Formula & Space group & Case & Method & Remark & Formation enthalpy [eV] \\
\hline
eldfellite (NaFeS$_{2}$O$_{8}$) & - & neutral interstitial H, 36 atoms per supercell, pure elements as reference & r2SCAN+rVV10 & not the ground state & -0.4 \\
K$_{2}$MgCoH$_{6}$ & P-3, #147 & neutral H interstitial, 30 atoms per supercell, pure elements as reference & optPBE-vdW & doubtful: it includes the strain energy of another functional's geometry & -0.2 \\
Zr$_{2}$S$_{3}$ & R-3, #148 & neutral interstitial H, 40-atom supercell, Zr-rich conditions & r2SCAN+SOC & doubtful: it includes the strain energy of another functional's geometry & 0.5 \\
Co$_{4}$NiCu & R3, #146 & neutral interstitial C, 24 atoms per supercell, pure elements as reference & PBEsol & doubtful & 1.0 \\
Rh$_{5}$Pt & P-62m, #189 & neutral Rh-on-Pt antisite defect, 36-atom supercell, Rh-rich conditions & r2SCAN & - & 0.3 \\
La$_{2}$Ni$_{4}$GaSi$_{3}$ & P-4m2, #115 & neutral missing Ni atom (site 3 of 3), 30 atoms per supercell, pure elements as reference & r2SCAN & - & 1.3 \\
La$_{8}$Ge$_{3}$Se$_{5}$ & R-3m, #166 & neutral missing Se atom (site 2 of 3), 32 atoms per supercell, pure elements as reference & r2SCAN+SOC & doubtful: it includes the strain energy of another functional's geometry & 5.4 \\
alumina & Pm, #6 & neutral missing O atom (site 3 of 9), 30-atom supercell, Al-rich conditions & PBEsol & - & 1.5 \\
K$_{3}$Ta$_{2}$PbO$_{9}$ & P-3m1, #164 & neutral missing K atom (site 2 of 2), 30 atoms per supercell, pure elements as reference & LDA & doubtful: it includes the strain energy of another functional's geometry & 5.5 \\
Sc$_{8}$C$_{3}$N & R-3m, #166 & neutral missing C atom, 24 atoms per supercell, pure elements as reference & PBEsol & - & 1.9 \\
In$_{5}$AlAs$_{6}$ & C2, #5 & neutral As-on-In antisite defect (site 4 of 5), 36 atoms per supercell, pure elements as reference & LDA & doubtful: it includes the strain energy of another functional's geometry & 1.7 \\
ZrNbSb & Pnma, #62 & neutral missing Sb atom, 24 atoms per supercell, pure elements as reference & r2SCAN & - & 4.2 \\
MnVP$_{2}$O$_{8}$F$_{2}$ & P-1, #2 & neutral missing O atom (site 2 of 4), 28 atoms per supercell, pure elements as reference & r2SCAN+rVV10 & doubtful: it includes the strain energy of another functional's geometry & 2.6 \\
V$_{4}$MoCr$_{3}$ & Pmmm, #47 & neutral Cr-on-Mo antisite defect, 32 atoms per supercell, pure elements as reference & vdW-DF-cx & doubtful: it includes the strain energy of another functional's geometry & 0.1 \\
Ag$_{5}$Pb$_{2}$O$_{6}$ & P-31m, #162 & neutral interstitial B, 26 atoms per supercell, pure elements as reference & r2SCAN+SOC & doubtful: it includes the strain energy of another functional's geometry & -3.5 \\
MgSc$_{2}$Ge$_{2}$ & P4/mbm, #127 & neutral interstitial C, 30 atoms per supercell, pure elements as reference & PET-MAD-S 1.6 (machine-learned potential) & - & -0.2 \\
Pd$_{2}$AsSe & P2$_{1}$/c, #14 & neutral missing As atom, 32 atoms per supercell, pure elements as reference & HSE06 & doubtful: it includes the strain energy of another functional's geometry & 0.6 \\
NbPtGe & P2$_{1}$/m, #11 & neutral missing Nb atom (next to 5 Ge and 5 Pt), 36 atoms per supercell, pure elements as reference & PBEsol & - & 0.7 \\
CaPtGa & P-6m2, #187 & neutral missing Ca atom, 36 atoms per supercell, pure elements as reference & r2SCAN & - & 3.3 \\
Ta$_{2}$NbSi$_{3}$C$_{6}$ & P3m1, #156 & neutral Nb-on-Si antisite defect (site 1 of 3), 36 atoms per supercell, pure elements as reference & HSE06 & doubtful: it includes the strain energy of another functional's geometry & 0.9 \\
ZrRuSi & Cc & neutral Si vacancy (next to 6 Ru and 3 Zr), 36-atom cell, from the pure elements & PBEsol & - & 3.3 \\
HfZrCN & I-4m2, #119 & neutral Hf-on-Zr antisite defect (next to 4 C and 2 N), 32 atoms per supercell, pure elements as reference & r2SCAN+SOC & doubtful: it includes the strain energy of another functional's geometry & -0.1 \\
Pt$_{2}$SSe & P-4m2, #115 & neutral missing Pt atom, 32 atoms per supercell, pure elements as reference & rev-vdW-DF2 & - & 1.1 \\
TiIrSi & P31m, #157 & neutral Ti-on-Ir antisite defect, 27 atoms per supercell, pure elements as reference & HSE06 & doubtful: it includes the strain energy of another functional's geometry & 1.2 \\
Ca$_{2}$VN$_{3}$ & Cmc2$_{1}$, #36 & neutral vanadium interstitial, 36 atoms per supercell, pure elements as reference & LDA & doubtful: it includes the strain energy of another functional's geometry & 2.5 \\
Sc$_{6}$Ga$_{2}$O & Fm-3m, #225 & neutral missing Sc atom, 36 atoms per supercell, pure elements as reference & SevenNet-l3i5 (machine-learned potential) & - & 1.0 \\
BaMg$_{6}$Ga$_{4}$ & P-6m2, #187 & neutral missing Mg atom (11-fold site), 33 atoms per supercell, pure elements as reference & PET-MAD-S 1.6 (machine-learned potential) & - & 1.3 \\
In$_{2}$AlAsSb$_{2}$ & Pm, #6 & neutral missing In atom (site 1 of 4), 24 atoms per supercell, pure elements as reference & BEEF-vdW & doubtful: it includes the strain energy of another functional's geometry & 1.2 \\
Sb2STe2 & - & neutral S vacancy (3-fold site) in a sheet, 40-atom cell, from the pure elements & LDA & doubtful: it includes the strain energy of another functional's geometry & 1.8 \\
Tl$_{2}$PdClBr$_{3}$ & Amm2, #38 & neutral missing Tl atom, 28 atoms per supercell, pure elements as reference & SevenNet-l3i5 (machine-learned potential) & - & 1.7 \\
In$_{5}$GaS$_{8}$ & I-4, #82 & neutral missing In atom (6-fold site), 28 atoms per supercell, pure elements as reference & PBEsol & - & 0.0 \\
K2PdS2 & Cmc21 & neutral S vacancy (site 1 of 2), 30-atom cell, from the pure elements & LAK & doubtful: it includes the strain energy of another functional's geometry & 2.6 \\